Calculations on an O atom (bonded to 3 Ga at 1.78 to 1.96 Å) in amorphous InGaZnO4 (cooled at 270 K/ps) (defect-free, quenched sample 7) with HSE06 on r2SCAN geometries (remark: such values missed their lab check; a learned potential made the glass) yield a C_Q (e²qQ/h) of ¹⁷O of 4.92 MHz.